First-principles data

Task: estimate the DFT-r2SCAN result for Zr8Ge8Sb2AsTe5 [Pmm2].
Answer: magnetic moment per atom 0.00 μ_B/atom